First-principles data

GaN [P6₃mc], I2 stacking fault on (0001), hole concentration 2×10²⁰ cm⁻³
functional: HSE06 on r2SCAN geometries
remark: not checked against measurements
planar fault energy: 70.1 mJ/m²